compound	space group	case	functional	remark	result
LuSi	Cmcm	0.2 at.% excess Si	RPBE + transition-state theory with r²SCAN vibrations	the same calculation in r2SCAN missed its lab check on diffusion in compounds; a lower path may exist	Arrhenius activation energy at 300 °C of the net-transport (not tracer) diffusivity of whole formula units (along a) 2.72 eV; log10 of the net-transport (not tracer) diffusivity of whole formula units in cm²/s at 100 °C (along a) -40.3; log10 of the net-transport (not tracer) diffusivity of whole formula units in cm²/s at 300 °C (along a) -27.5; log10 of the net-transport (not tracer) diffusivity of whole formula units in cm²/s at 400 °C (along a) -23.9
Ru2Al3	I4/mmm	0.2 at.% excess Al	r²SCAN + transition-state theory with r²SCAN vibrations	this method missed its lab check on diffusion in compounds; uses lower magnetic states in which it wasn't relaxed; a lower path may exist	Arrhenius activation energy at 300 °C of the net-transport (not tracer) diffusivity of whole formula units (in the basal plane) 3.77 eV; log10 of the net-transport (not tracer) diffusivity of whole formula units in cm²/s at 100 °C (in the basal plane) -52.4; log10 of the net-transport (not tracer) diffusivity of whole formula units in cm²/s at 300 °C (in the basal plane) -35.2; log10 of the net-transport (not tracer) diffusivity of whole formula units in cm²/s at 400 °C (in the basal plane) -30.2; prefactor of the net-transport (not tracer) diffusivity of whole formula units (in the basal plane) 0.009 cm²/s; activation volume of the net-transport (not tracer) diffusivity of whole formula units (in the basal plane) 0.74 atomic volumes
TiSi2	Fddd	0.2 at.% excess Si, with a the shortest axis and c the longest	PBEsol + transition-state theory with r²SCAN vibrations	the same calculation in r2SCAN missed its lab check on diffusion in compounds; leaves out a mechanism that could be faster; a lower path may exist	Arrhenius activation energy at 300 °C of the net-transport (not tracer) diffusivity of whole formula units (along b) 4.48 eV; log10 of the net-transport (not tracer) diffusivity of whole formula units in cm²/s at 100 °C (along b) -62.1; log10 of the net-transport (not tracer) diffusivity of whole formula units in cm²/s at 300 °C (along b) -41.0; log10 of the net-transport (not tracer) diffusivity of whole formula units in cm²/s at 400 °C (along b) -35.1
RhSi	Pnma	0.2 at.% excess Rh	PBEsol + transition-state theory with r²SCAN vibrations	the same calculation in r2SCAN missed its lab check on diffusion in compounds; a lower path may exist	Arrhenius activation energy at 300 °C of the net-transport (not tracer) diffusivity of whole formula units (along b) 1.62 eV; log10 of the net-transport (not tracer) diffusivity of whole formula units in cm²/s at 100 °C (along b) -26.3; log10 of the net-transport (not tracer) diffusivity of whole formula units in cm²/s at 300 °C (along b) -18.6; log10 of the net-transport (not tracer) diffusivity of whole formula units in cm²/s at 400 °C (along b) -16.5
CoSi	P213	0.2 at.% excess Si	RPBE + transition-state theory with r²SCAN vibrations	the same calculation in r2SCAN missed its lab check on diffusion in compounds; a lower path may exist	Arrhenius activation energy at 300 °C of the net-transport (not tracer) diffusivity of whole formula units 3.34 eV; log10 of the net-transport (not tracer) diffusivity of whole formula units in cm²/s at 100 °C -46.0; log10 of the net-transport (not tracer) diffusivity of whole formula units in cm²/s at 300 °C -29.3; log10 of the net-transport (not tracer) diffusivity of whole formula units in cm²/s at 400 °C -25.1
ScSi	Cmcm	stoichiometric crystal	RPBE + transition-state theory with r²SCAN vibrations	the same calculation in r2SCAN missed its lab check on diffusion in compounds; a lower path may exist	Arrhenius activation energy at 300 °C of the net-transport (not tracer) diffusivity of whole formula units (along a) 4.46 eV; log10 of the net-transport (not tracer) diffusivity of whole formula units in cm²/s at 100 °C (along a) -59.1; log10 of the net-transport (not tracer) diffusivity of whole formula units in cm²/s at 300 °C (along a) -38.1; log10 of the net-transport (not tracer) diffusivity of whole formula units in cm²/s at 400 °C (along a) -32.3